Crystal & Symmetry & Case & Method & Result \\
\hline
SnK$_2$Se$_2$ & P2$_1$/c, monoclinic & - & r2SCAN+rVV10 & theoretical density 3.49 g/cc; energy relative to competing phases 64 meV per atom; cohesive energy 3.18 eV/atom \\
BaCa2Pt & Cmcm & - & r2SCAN+rVV10 & theoretical density 4.96 g/cc; energy relative to competing phases 45 meV per atom; cohesive energy 3.75 eV/atom; electronic DOS g(E$_F$) 0.51 per eV per atom \\
Au$_5$Pd$_5$Mn$_2$ & C2/m, monoclinic & - & r2SCAN+rVV10 & theoretical density 14.34 g/cc; energy relative to competing phases 11 meV per atom; cohesive energy 4.31 eV/atom; electronic DOS g(E$_F$) 0.29 per eV per atom \\
ZnHg$_7$Cu$_{16}$Ge$_8$S$_{32}$ & Cm, monoclinic & - & r2SCANh & theoretical density 5.39 g/cc; energy relative to competing phases 3 meV per atom \\
Er$_2$Ra$_3$O$_5$Br$_2$ & I4/mmm, tetragonal & - & r²SCAN & theoretical density 7.97 g/cc; energy relative to competing phases -11 meV per atom \\
Al$_9$Co$_4$Mn$_5$ & C2/m, monoclinic & no spin & r²SCAN & theoretical density 5.89 g/cc; cohesive energy 3.89 eV/atom; electronic DOS g(E$_F$) 0.913 per eV per atom \\
In$_{31}$SbO$_{48}$ & R3, rhombohedral & no spin & r2SCANh & theoretical density 7.28 g/cc \\
AuCd$_8$Hg$_7$Te$_8$Se$_8$ & P1, triclinic & - & r2SCAN+rVV10 & theoretical density 6.90 g/cc; energy relative to competing phases 62 meV per atom; cohesive energy 2.29 eV/atom; electronic DOS g(E$_F$) 0.22 per eV per atom \\
HgRb$_2$Se$_2$ & Pbam, orthorhombic & - & r2SCAN+rVV10 & theoretical density 4.95 g/cc; energy relative to competing phases -36 meV per atom; cohesive energy 2.56 eV/atom \\
KSbO$_2$ & C2/c, monoclinic & - & r²SCAN & theoretical density 4.27 g/cc; energy relative to competing phases -38 meV per atom; cohesive energy 3.90 eV/atom \\
ZrCd & P4/nmm & - & r²SCAN & theoretical density 7.75 g/cc; energy relative to competing phases 12 meV per atom; cohesive energy 3.51 eV/atom; electronic DOS g(E$_F$) 0.70 per eV per atom \\
YCu2O4 & C2/c & - & r²SCAN & theoretical density 6.13 g/cc; energy relative to competing phases -47 meV per atom; cohesive energy 5.23 eV/atom \\
CuPt$_2$H$_2$ & I4/mmm, tetragonal & - & r²SCAN & theoretical density 15.41 g/cc; energy relative to competing phases 145 meV per atom; cohesive energy 3.93 eV/atom; electronic DOS g(E$_F$) 0.17 per eV per atom \\
Ni$_6$O$_7$ & R$\bar{3}$, rhombohedral & - & r²SCAN & theoretical density 6.34 g/cc; energy relative to competing phases 67 meV per atom; cohesive energy 4.76 eV/atom; electronic DOS g(E$_F$) 0.07 per eV per atom \\
Rh$_8$CuK$_7$Rb$_{16}$Cl$_{48}$ & Cm, monoclinic & - & PBEsol & theoretical density 2.80 g/cc; energy relative to competing phases 11 meV per atom \\
Pd$_3$CaSi$_2$ & Imma, orthorhombic & - & r²SCAN & theoretical density 6.87 g/cc; cohesive energy 4.77 eV/atom; electronic DOS g(E$_F$) 0.354 per eV per atom \\